Calculated properties

SrPbCdO2Cl2 [Cm]
functional: r²SCAN
static ε$_{r}$: 13.5

Co$_{3}$IrPt$_{8}$ [C2/m]
functional: r²SCAN
volume per atom: 14.3 Å^3/atom

V$_{3}$Cr [Immm]
functional: r²SCAN
unit cell dimension a: 2.927 Å
lattice parameter b: 4.160 Å
lattice parameter c: 8.345 Å
ρ$_{calc}$: 6.693 g/cm3
⟨d$_{NN}$⟩: 2.493 Å

In$_{4}$Ga$_{3}$P$_{7}$ [R3m]
functional: PET-OMAD-S (machine-learned potential)
volume per atom: 23.1 Å^3/atom